Simulation summary

formula & case & functional & remark & result \\
\hline
a shorted capacitor of polar (Pca21) HfO2 (111) between Si-ended NiSi2(111) electrodes & 6 cation planes thick, fluorite-type NiSi2 strained to fit the film, abrupt single-domain model, polarization counted from cubic fluorite, at the interface that the polarization points toward & r2SCAN+rVV10 & not checked against measurements; the electrode is strained by up to 6.5% & areal density of contacts from the film's O to the electrode's Si 4.5 per nm²; shortest length of contacts from the film's O to the electrode's Si 1.69 Å; mean length of contacts from the film's O to the electrode's Si 1.74 Å; areal density of contacts from the film's Hf to the electrode's Si 20.1 per nm²; shortest length of contacts from the film's Hf to the electrode's Si 2.89 Å; mean length of contacts from the film's Hf to the electrode's Si 3.13 Å \\
Pca2_1 Hf$_{0.5}$Zr$_{0.5}$O$_2$(001) ferroelectric capacitor with Si-terminated WSi$_2$(001) electrodes under short-circuit boundary conditions & 8 cation planes thick, ordered alloy, tetragonal WSi2 strained to fit the film, abrupt single-domain model, polarization counted from cubic fluorite, at the interface that the polarization points away from & r2SCAN+rVV10 & not checked against measurements & areal density of contacts from the film's O to the electrode's Si 7.6 per nm²; shortest length of contacts from the film's O to the electrode's Si 1.66 Å; mean length of contacts from the film's O to the electrode's Si 1.68 Å; areal density of contacts from the film's O to the electrode's W 1.9 per nm²; shortest length of contacts from the film's O to the electrode's W 2.32 Å; mean length of contacts from the film's O to the electrode's W 2.32 Å \\